First-principles data

Compound	Space group	Method	Remark	Result
IrGe–AlAs (001) interface	-	r2SCAN with HSE06 band edges	this method failed a lab check: a barrier's change between two contacts on one III–V crystal; this method failed a lab check: a barrier's change between two nitrides or other such compounds on Si or Ge	n-SBH 0.994 eV; p-SBH 0.999 eV
Ag$_{2}$O$_{3}$ (010) covered by HfH$_{2}$ (101)	-	r2SCAN+rVV10	this method failed a lab check: work of separation	ideal work of separation 10.2 J/m^2
Nb (110) on top of Al$_{2}$O$_{3}$ (0001) (corundum type)	-	r2SCAN+rVV10 with HSE06 band edges	-	n-SBH 3.97 eV
GaAs (110) covered by Ru$_{2}$Si (100)	-	r2SCAN+rVV10	-	shortest nearest-neighbour distance across the interface 2.36 angstrom; interface dipole potential step ΔV -0.373 eV
Cu$_{3}$TaS$_{4}$ (110)/GaAs (110)	-	r2SCAN+rVV10 with HSE06 band edges	-	valence-band offset (film minus the substrate) -0.717 eV; conduction-band offset (film minus the substrate) 0.824 eV
In$_{0.75}$Ga$_{0.25}$P/Al$_{0.0625}$Ga$_{0.9375}$As heterojunction, pseudomorphic on GaAs(001)	-	HSE06 + spin-orbit coupling	-	conduction-band offset (second layer minus the first layer) 0.0972 eV; valence-band offset (first layer minus the second layer) -0.339 eV; calculated energy gap of the first layer 1.61 eV; calculated energy gap of the second layer 1.37 eV
In0.875Al0.125As/InAs0.4375P0.5625 on InAs0.4375P0.5625(001)	-	HSE06 + spin-orbit coupling	-	conduction-band offset (second layer minus the first layer) 0.0908 eV; valence-band offset (first layer minus the second layer) 0.202 eV; calculated energy gap of the first layer 0.583 eV; calculated energy gap of the second layer 0.876 eV
Ta (111) deposited on La$_{2}$O$_{2}$S (0001)	-	r2SCAN+rVV10 with HSE06 band edges	this method failed a lab check: a barrier's change between two metals on one substrate	n-SBH 0.838 eV; p-SBH 3.25 eV
In$_{0.4375}$Ga$_{0.5625}$Sb/AlSb heterojunction, pseudomorphic on GaSb(001)	-	HSE06 + spin-orbit coupling	-	conduction-band offset (second layer minus the first layer) 0.556 eV; valence-band offset (first layer minus the second layer) 0.574 eV; calculated energy gap of the first layer 0.326 eV; calculated energy gap of the second layer 1.46 eV
1L-WS$_{2}$/RhTe$_{2}$	-	r2SCAN+rVV10	-	unrelaxed work of separation W$_{sep}$ 0.321 J/m^2; sheet-to-surface distance 3.37 angstrom; contact work function 5.16 eV; change in vacuum level upon adsorption of the 2D material -0.252 eV
CaHI	P4/nmm	r2SCAN+rVV10	-	total magnetic moment per atom 0.00 μ_B/atom
fcc Co (100) covered by LaPt$_{2}$ (100)	-	r2SCAN+rVV10	-	ideal work of separation 3.04 J/m^2; shortest nearest-neighbour distance across the interface 2.49 angstrom; contact potential V$_{c}$ -0.500 eV
Na$_{3}$Sb (10-10)/Mg$_{2}$SiO$_{4}$ (010)	-	r2SCAN+rVV10 with HSE06 band edges	-	valence-band offset (film minus the substrate) 4.25 eV; conduction-band offset (film minus the substrate) -1.64 eV
SrZnF$_{4}$ (001)/Cu$_{3}$NbS$_{4}$ (100)	-	r2SCAN+rVV10 with HSE06 band edges	-	valence-band offset (film minus the substrate) -4.32 eV; conduction-band offset (film minus the substrate) 0.758 eV
P63/mmc SrAgP(10-10) on Pnnm FeAs2(101)	-	r2SCAN+rVV10	-	ideal work of separation 0.981 J/m^2; shortest nearest-neighbour distance across the interface 2.49 angstrom; interface dipole potential step ΔV -1.58 eV
monolayer PtSeS stacked on monolayer PtTeSe	-	r2SCAN+rVV10 with HSE06 band edges	-	conduction-band offset (top layer minus the bottom layer) 0.00124 eV
Mg2TaN3	Cmc21	r2SCAN	-	ρ$_{calc}$ 5.70 g cm⁻³; formation energy with respect to competing phases 53 meV/atom; cohesive energy E$_{c}$ 5.56 eV per atom
ZnGeN$_{2}$ (010) covered by Cu (100)	-	r2SCAN+rVV10	this method failed a lab check: work of separation	ideal work of separation 1.98 J/m^2
P42/mnm RuO2(100) on F-43m GaP(110)	-	r2SCAN+rVV10	this method failed a lab check: work of separation	ideal work of separation 1.57 J/m^2
Al$_{5}$C$_{3}$N (0001) covered by SrTl (111)	-	r2SCAN+rVV10	this method failed a lab check: work of separation	ideal work of separation 0.880 J/m^2
InAs$_{0.1875}$P$_{0.8125}$/In$_{0.8125}$Ga$_{0.1875}$As heterojunction, pseudomorphic on InP(001)	-	HSE06 + spin-orbit coupling	-	conduction-band offset (second layer minus the first layer) -0.340 eV; valence-band offset (first layer minus the second layer) -0.405 eV; calculated energy gap of the first layer 1.17 eV; calculated energy gap of the second layer 0.421 eV
Pa-3 PdAs2(100) on C2/m AlWO4(20-1)	-	r2SCAN+rVV10	-	shortest nearest-neighbour distance across the interface 1.85 angstrom; interface dipole potential step ΔV -0.437 eV
F-43m BN(110) on Ia-3 Y2O3(110)	-	r2SCAN+rVV10 with HSE06 band edges	-	valence-band offset (film minus the substrate) 1.14 eV; conduction-band offset (film minus the substrate) 1.25 eV
Er (0001) deposited on t-HfO$_{2}$ (101)	-	r2SCAN+rVV10 with HSE06 band edges	this method failed a lab check: a barrier's change between two metals on one substrate; 4f levels left out	n-SBH 1.46 eV; p-SBH 4.85 eV
BaMgF$_{4}$ (010) covered by rhombohedral CuAlO$_{2}$ (01-12)	-	r2SCAN+rVV10	-	ideal work of separation 0.922 J/m^2; shortest nearest-neighbour distance across the interface 1.94 angstrom; interface dipole potential step ΔV 1.41 eV
InAs (100) covered by TbTe (100)	-	r2SCAN+rVV10	-	shortest nearest-neighbour distance across the interface 3.04 angstrom; interface dipole potential step ΔV -0.370 eV
Ti$_{2}$Se (010) covered by Ti$_{4}$O$_{5}$ (101)	-	r2SCAN+rVV10	-	ideal work of separation 2.90 J/m^2; shortest nearest-neighbour distance across the interface 2.09 angstrom; contact potential V$_{c}$ -0.424 eV
P-1 HfZrO4(001) [baddeleyite (001)] on I4/mmm Ba4Sb2O(001)	-	r2SCAN+rVV10	-	ideal work of separation 1.03 J/m^2; shortest nearest-neighbour distance across the interface 2.62 angstrom; interface dipole potential step ΔV 1.20 eV
GeNbTe$_{6}$	C2/m	r2SCAN	-	maximum local moment m$_{max}$ 0.22 Bohr magnetons; magnetization 0.00 T; magnitude of the spin polarization at the Fermi level 0.00 %; energy of the lowest non-ferromagnetic order relative to the ferromagnetic state -5 meV per magnetic atom
P63/mmc La(0001) on P-3m1 Sb2Te(0001)	-	r2SCAN+rVV10	-	ideal work of separation 1.89 J/m^2; shortest nearest-neighbour distance across the interface 3.00 angstrom; contact potential V$_{c}$ -0.974 eV
Fd-3m Si(100) on Pnma Ba3GeO(010)	-	r2SCAN+rVV10	-	shortest nearest-neighbour distance across the interface 1.67 angstrom
PdCoO$_{2}$ (01-15) covered by TaSi$_{2}$ (0001)	-	r2SCAN+rVV10	-	ideal work of separation 3.89 J/m^2; shortest nearest-neighbour distance across the interface 1.75 angstrom; contact potential V$_{c}$ 0.0359 eV